Computed values

According to LDA, the (11-20) surface of RbScTe2 [R-3m] (4.3 Å film) (remark: doubtful: it includes the strain energy of another functional's geometry) has a surface energy of 0.4 J/m2.